Simulation summary

Formula & Case & Method & Remark & Result \\
\hline
amorphous oxide with a metal composition of In:Ga:Zn = 1:2:1 & O atom (bonded to 3 Ga; 1.87 Å from the defect) at interstitial H (charge +1; as a hydroxyl; nearest metals Ga at 2.4 Å, Ga at 2.4 Å, Ga at 2.7 Å, Ga at 2.8 Å and Ga at 3.2 Å) & HSE06 on r2SCAN geometries & such values missed their lab check; a learned potential made the glass; includes a lasting rearrangement of the glass; the sign means little, as η is near 1 & nuclear quadrupole coupling constant C_Q of ¹⁷O -4.84 MHz \\
a-GaZnO (Ga:Zn = 1:2) & O atom (bonded to 2 Ga and 2 Zn; 3.89 Å from the defect) at interstitial H (charge -1; as a hydroxyl; nearest metals Zn at 2.4 Å, Ga at 2.4 Å, Zn at 2.4 Å, Zn at 2.7 Å and Zn at 2.7 Å) & LAK on r2SCAN geometries & such values missed their lab check; a learned potential made the glass; metals trap two of the electrons, and in HSE06 such forms are almost never as stable as charge +1 & nuclear quadrupole coupling constant C_Q of ¹⁷O 0.87 MHz \\
amorphous InGaZnO$_{4}$ generated with a cooling rate of 270 K/ps & O atom (bonded to 1 In, 1 Ga and 1 Zn at 1.86 to 2.09 Å), quenched sample no. 1, free of defects & DFT (r2SCAN) & such values missed their lab check; a learned potential made the glass & nuclear quadrupole coupling constant C_Q of ¹⁷O 5.34 MHz; electric field gradient asymmetry parameter 0.18 \\
a-InGaO (In:Ga = 3:1) & O atom (bonded to 4 In; 3.09 Å from the defect) at interstitial H (charge -1; as H on metal; nearest metals Ga at 1.7 Å, In at 1.7 Å, Ga at 2.6 Å, In at 2.9 Å and In at 3.4 Å) & HSE06 on r2SCAN geometries & such values missed their lab check; a learned potential made the glass; usually not the lowest form at this charge; includes a lasting rearrangement of the glass & nuclear quadrupole coupling constant C_Q of ¹⁷O -2.87 MHz \\
a-InGaO (In:Ga = 1:2) & O atom (bonded to 2 In and 1 Ga at 1.87 to 2.09 Å), quenched sample no. 2, free of defects & DFT (r2SCAN) & such values missed their lab check; a learned potential made the glass & nuclear quadrupole coupling constant C_Q of ¹⁷O 5.12 MHz; electric field gradient asymmetry parameter 0.33 \\
amorphous oxide with a metal composition of In:Ga:Zn = 2:1:1 & O atom (bonded to 3 In; to 4 In without the defect; 2.98 Å from the defect) at an O vacancy (charge +2; the missing O was bonded to 3 In and 1 Zn; nearest metals Zn at 2.1 Å, In at 2.2 Å, In at 2.8 Å, In at 2.9 Å and Ga at 3.1 Å) & DFT (r2SCAN) & such values missed their lab check; a learned potential made the glass; includes a lasting rearrangement of the glass & nuclear quadrupole coupling constant C_Q of ¹⁷O 5.67 MHz; electric field gradient asymmetry parameter 0.18 \\
amorphous Ga2O3 & O atom (bonded to 3 Ga; 2.68 Å from the defect) at an O vacancy (charge +2; the missing O was bonded to 3 Ga; nearest metals Ga at 2.2 Å, Ga at 2.3 Å, Ga at 2.7 Å, Ga at 3.3 Å and Ga at 3.8 Å) & HSE06 on r2SCAN geometries & such values missed their lab check; a learned potential made the glass & nuclear quadrupole coupling constant C_Q of ¹⁷O 5.68 MHz \\
amorphous oxide with a metal composition of In:Ga:Zn = 5:1:3 & O atom (bonded to 3 In at 2.11 to 2.16 Å), quenched sample no. 2, free of defects & LAK on r2SCAN geometries & such values missed their lab check; a learned potential made the glass & nuclear quadrupole coupling constant C_Q of ¹⁷O 3.76 MHz \\
amorphous oxide with a metal composition of In:Ga:Zn = 4:2:3 & O atom (bonded to 4 In at 2.09 to 2.28 Å), quenched sample no. 5, free of defects & HSE06 on r2SCAN geometries & such values missed their lab check; a learned potential made the glass & nuclear quadrupole coupling constant C_Q of ¹⁷O -2.70 MHz \\
a-GaZnO (Ga:Zn = 5:1) & O atom (of a hydroxyl; neighbours Ga at 1.86 Å (which has 4 O), Ga at 1.90 Å (5 O); H at 0.983 Å; 0.98 Å from the defect) at interstitial H (charge +1; as a hydroxyl; nearest metals Ga at 2.4 Å, Ga at 2.6 Å, Ga at 2.6 Å, Ga at 2.8 Å and Ga at 3.4 Å) & HSE06 on r2SCAN geometries & such values missed their lab check; a learned potential made the glass; includes a lasting rearrangement of the glass & nuclear quadrupole coupling constant C_Q of ¹⁷O 8.03 MHz; electric field gradient asymmetry parameter 0.48 \\
a-GaZnO (Ga:Zn = 1:5) & O atom (bonded to 4 Zn at 1.95 to 2.00 Å), quenched sample no. 2, free of defects & HSE06 on r2SCAN geometries & such values missed their lab check; a learned potential made the glass; the sign means little, as η is near 1 & nuclear quadrupole coupling constant C_Q of ¹⁷O -1.85 MHz \\
amorphous oxide with a metal composition of In:Ga:Zn = 10:1:1 & O atom (neighbours In at 2.13 Å (which has 5 O), In at 2.16 Å (5 O), In at 2.28 Å (6 O), In at 2.42 Å (5 O); 2.72 Å from the defect) at an O vacancy (charge 0; the missing O was bonded to 4 In; nearest metals In at 1.9 Å, In at 2.1 Å, In at 2.3 Å, In at 2.3 Å and In at 3.4 Å) & DFT (r2SCAN) & such values missed their lab check; a learned potential made the glass & nuclear quadrupole coupling constant C_Q of ¹⁷O 1.85 MHz; electric field gradient asymmetry parameter 0.80 \\
a-InZnO (In:Zn = 1:2) & O atom (bonded to 2 In and 2 Zn; to 3 In and 2 Zn without the defect; 3.39 Å from the defect) at an O vacancy holding two H (charge 0; as two H on metals; the missing O was bonded to 4 In; nearest metals In at 2.3 Å, In at 2.6 Å, In at 2.6 Å, In at 2.8 Å and Zn at 3.0 Å) & LAK on r2SCAN geometries & such values missed their lab check; a learned potential made the glass & nuclear quadrupole coupling constant C_Q of ¹⁷O 1.33 MHz \\
amorphous oxide with a metal composition of In:Ga:Zn = 2:1:3 & O atom (bonded to 3 In; to 4 In without the defect; 3.48 Å from the defect) at interstitial H (charge +1; as a hydroxyl; nearest metals Zn at 2.4 Å, Zn at 2.4 Å, In at 2.7 Å, In at 2.8 Å and In at 2.8 Å) & HSE06 on r2SCAN geometries & such values missed their lab check; a learned potential made the glass & nuclear quadrupole coupling constant C_Q of ¹⁷O 4.40 MHz \\
amorphous In-Ga-Zn oxide (In:Ga:Zn = 3:1:1) & O atom (bonded to 3 In and 1 Ga; 3.29 Å from the defect) at an O vacancy holding two H (charge +2; as one H on metal and a hydroxyl; the missing O was bonded to 2 In and 2 Zn; nearest metals In at 2.0 Å, Zn at 2.2 Å, In at 2.4 Å, Zn at 2.7 Å and Zn at 3.1 Å) & DFT (r2SCAN) & such values missed their lab check; a learned potential made the glass & nuclear quadrupole coupling constant C_Q of ¹⁷O -1.33 MHz; electric field gradient asymmetry parameter 0.78 \\
amorphous oxide with a metal composition of In:Ga:Zn = 1:1:4 & O atom (bonded to 2 In, 1 Ga and 1 Zn; 3.95 Å from the defect) at interstitial H (charge -1; as H on metal; nearest metals Zn at 1.7 Å, In at 1.8 Å, Zn at 2.6 Å, Ga at 3.2 Å and Zn at 3.2 Å) & DFT (r2SCAN) & such values missed their lab check; a learned potential made the glass; usually not the lowest form at this charge & nuclear quadrupole coupling constant C_Q of ¹⁷O -2.22 MHz; electric field gradient asymmetry parameter 0.89 \\